DFT results

formula; symmetry; case; theory; remark; result
rhombohedral MgCdSn2O6 (magnesium cadmium tin oxide); R3; +3% (0001) biaxial strain; MACE-MPA-0 (machine-learned potential); -; "energy relative to the unstrained structure 21.35 meV atom⁻¹; average in-plane normal stress (+ tensile, − compressive) 8.871 GPa"
WReS4; P-6m2; -; DFT-PBE; -; magnetization M 0.11 μB per atom
monoclinic ordered W0.625Mo0.375; P2; -; DFT-r2SCAN; -; density of electronic states g(E) within roughly 0.2 eV on either side of the Fermi level 0.448 states/eV per atom
orthorhombic Ru-Fe compound RuFe; Cmmm; -; LDA (VWN); -; magnetization M 1.52 μB per atom
cubic KAs2 (potassium arsenide); Fd-3m; -; MACE-MPA-0 (machine-learned potential); -; "polycrystalline longitudinal elastic wave velocity v_l 4.232 km s⁻¹; polycrystalline transverse sound velocity 2.116 km s⁻¹; Debye characteristic temperature from elastic data 244.3 K"
cubic BaSrNb2O6 (barium strontium niobium oxide); Fm-3m; -; vdW-DF-cx; -; theoretical energy band gap 0.00 eV
monoclinic Th2N2BrCl; P21/m; +3% (001) biaxial strain; MACE-MPA-0 (machine-learned potential); -; volume 21.6 Å^3/atom
Ni4ZnO5; C2/m; -; PBE+U; -; magnetization M 0.00 μB per atom
hexagonal LiInO2 (lithium indium oxide); P63/mmc; -; DFT-PBEsol; -; relative energy E_rel (reference: P4/mmm structure) -263.5 meV atom⁻¹
monoclinic Y2Sc3AlN6 (yttrium scandium aluminum nitride); Cm; -; MACE-MPA-0+D3(BJ) (machine-learned potential); without LO-TO splitting; highest Γ-point phonon frequency 654 cm-1
tetragonal Ba2HfPbO6 (barium hafnium lead oxide); P4/mmm; -; HSEsol; -; theoretical energy band gap 1.44 eV
trigonal HfSi2C3; P3m1; -; PET-OMat-S (machine-learned potential); -; minimum optical phonon frequency ω_min at the Γ point (imaginary modes negative) 93.91 cm-1
WMoTe4; -; sheet; DFT-r2SCAN; -; valence band maximum below the vacuum level 4.97 eV
kappa-Al2O3; -; ε_biax = +2% in the (001) plane, all other strains zero; DFT-r2SCAN; -; "energy relative to the unstrained structure 11.98 meV atom⁻¹; average in-plane normal stress (+ tensile, − compressive) 10.25 GPa"
trigonal Ga3B3N4Sb2; P3m1; -; rev-vdW-DF2; -; density of electronic states g(E) within roughly 0.4 eV on either side of the Fermi level 0.193 states/eV per atom
w-BN; P63mc; +3% [0001] uniaxial strain, lateral dimensions fixed; DFT-PBEsol; -; "mean distance to the closest neighbouring atom 1.564 angstrom; minimum first-shell distance around N 1.564 angstrom; largest N–ligand distance in the first coordination shell 1.625 angstrom"